First-principles data

(010)-oriented HfTiO4 surface (space group P21212), film thickness 10.1 Å
functional: PBEsol
E_vac − E_VBM: 6.79 eV